* Fe3Al2Ge in P-3m1, on the lattice of Fe3Al2Si: PET-OMat-S (machine-learned potential) lowest optical phonon at the zone centre (negative if imaginary) 182.4 cm⁻¹
* ordered HgSe0.5S0.5 in C2/m: DFT (r2SCAN) lowest optical phonon at the zone centre (negative if imaginary) -62.78 cm⁻¹
* ordered ZrGe0.25Sn0.75 in P-43m: DFT (PBEsol) lowest optical phonon at the zone centre (negative if imaginary) -42.06 cm⁻¹
* RbMgSbI6 in P312, at 8 GPa: hybrid DFT (HSE06) lowest optical phonon at the zone centre (negative if imaginary) -41.57 cm⁻¹
* Cd3Mg3S5Te in P3m1: DFT (PBEsol) lowest optical phonon at the zone centre (negative if imaginary) 20.46 cm⁻¹
* Zr2VZn in P4/mmm: DFT (PBEsol) lowest optical phonon at the zone centre (negative if imaginary) 126.9 cm⁻¹
* MoNi5 in Cmmm, at 2 GPa: DFT (PBEsol) lowest optical phonon at the zone centre (negative if imaginary) 174.8 cm⁻¹
* Ti2ZrS4Se2 in P3m1, on the lattice of Hf2ZrS4Se2: r2SCAN+D3(BJ) lowest optical phonon at the zone centre (negative if imaginary) -59.69 cm⁻¹
* Cs2KCo3Se6 in C2/m, -1.2% biaxial strain in the (100) plane: DFT (r2SCAN) lowest optical phonon at the zone centre (negative if imaginary) 55.21 cm⁻¹
* Ti2NbSn in P4/mmm: SOGGA11 lowest optical phonon at the zone centre (negative if imaginary) 129.4 cm⁻¹
* Na4H2O2BrCl in Pm, -1% uniaxial strain along [010]: CAM-B3LYP lowest optical phonon at the zone centre (negative if imaginary) 67.80 cm⁻¹
* Kr in Pm-3n, at 6 GPa: CHGNet 0.3.0+D3(BJ) (machine-learned potential) lowest optical phonon at the zone centre (negative if imaginary) 12.70 cm⁻¹
* MnGaGe in P4/nmm: DFT (r2SCAN) lowest optical phonon at the zone centre (negative if imaginary) 92.43 cm⁻¹
* AuSn in Pnma: SevenNet-0 (machine-learned potential) lowest optical phonon at the zone centre (negative if imaginary) 29.82 cm⁻¹
* Li2LaBiTe4 in P2/m: DFT (PBEsol) lowest optical phonon at the zone centre (negative if imaginary) 30.98 cm⁻¹, mean electronic relative permittivity 12.42, long-wavelength refractive index (mean over directions) 3.524
* Nb2Ru3Co in R-3m: DFT (r2SCAN) lowest optical phonon at the zone centre (negative if imaginary) -131.9 cm⁻¹